DFT results

Formula, Symmetry, Functional, Result
trigonal Sn₃As₂S₆, "P-3, No. 147", r2SCAN+rVV10, mean Bader basin volume (Sn) 22.6 Å³; mean Bader basin volume (As) 20.1 Å³; mean Bader basin volume (S) 27.7 Å³
monoclinic YSiF₇, "P2₁, No. 4", r²SCAN, mean Bader basin volume (Y) 11.8 Å³; mean Bader basin volume (Si) 2.3 Å³; mean Bader basin volume (F) 13.5 Å³
monoclinic ZnBaSbF₇, "P2₁/c, No. 14", r²SCAN, mean Bader basin volume (Ba) 24.6 Å³; mean Bader basin volume (Zn) 8.9 Å³; mean Bader basin volume (Sb) 15.9 Å³; mean Bader basin volume (F) 13.9 Å³
monoclinic UCe₂Ba₃N₆, "C2/m, No. 12", r²SCAN, mean Bader basin volume (Ba) 24.8 Å³; mean Bader basin volume (Ce) 17.6 Å³; mean Bader basin volume (U) 16.5 Å³; mean Bader basin volume (N) 15.5 Å³
orthorhombic Zn₂PdSc, "Cmcm, No. 63", r²SCAN, mean Bader basin volume (Sc) 11.9 Å³; mean Bader basin volume (Pd) 21.7 Å³; mean Bader basin volume (Zn) 16.5 Å³
La3In, P63/mmc, r²SCAN, mean Bader basin volume (La) 30.9 Å³; mean Bader basin volume (In) 39.1 Å³
orthorhombic Ag₂S, "Cmcm, No. 63", r²SCAN, mean Bader basin volume (Ag) 20.0 Å³; mean Bader basin volume (S) 21.1 Å³
monoclinic Cr₂CoBaO₈, "C2/m, No. 12", r2SCAN+U, mean Bader basin volume (Ba) 23.9 Å³; mean Bader basin volume (Co) 8.8 Å³; mean Bader basin volume (Cr) 7.2 Å³; mean Bader basin volume (O) 16.4 Å³
hexagonal RuCrAs, "P-62m, No. 189", r²SCAN, mean Bader basin volume (Cr) 11.1 Å³; mean Bader basin volume (Ru) 16.5 Å³; mean Bader basin volume (As) 16.6 Å³
BaPtSn3, I4mm, r²SCAN, mean Bader basin volume (Ba) 27.3 Å³; mean Bader basin volume (Pt) 28.1 Å³; mean Bader basin volume (Sn) 26.8 Å³
C15 Os₂La, "Fd-3m, No. 227", r²SCAN, mean Bader basin volume (La) 18.5 Å³; mean Bader basin volume (Os) 19.5 Å³
monoclinic Ru₂Sr₂As₂N, "C2/m, No. 12", r²SCAN, mean Bader basin volume (Sr) 18.3 Å³; mean Bader basin volume (Ru) 18.7 Å³; mean Bader basin volume (As) 25.5 Å³; mean Bader basin volume (N) 13.4 Å³
monoclinic Y₄SiSeS₂, "P2/m, No. 10", r²SCAN, mean Bader basin volume (Y) 15.7 Å³; mean Bader basin volume (Si) 32.8 Å³; mean Bader basin volume (Se) 31.1 Å³; mean Bader basin volume (S) 28.5 Å³
monoclinic ordered Sc₃Ga₀.₅Al₁.₅, "P2₁/m, No. 11", r²SCAN, mean Bader basin volume (Sc) 13.7 Å³; mean Bader basin volume (Ga) 30.7 Å³; mean Bader basin volume (Al) 29.9 Å³
trigonal SnGa₆La₂, "P-3m1, No. 164", r²SCAN, mean Bader basin volume (La) 23.4 Å³; mean Bader basin volume (Ga) 20.3 Å³; mean Bader basin volume (Sn) 25.6 Å³
orthorhombic Bi₂La₃Se, "Immm, No. 71", r2SCAN+rVV10, mean Bader basin volume (La) 24.8 Å³; mean Bader basin volume (Bi) 45.5 Å³; mean Bader basin volume (Se) 36.4 Å³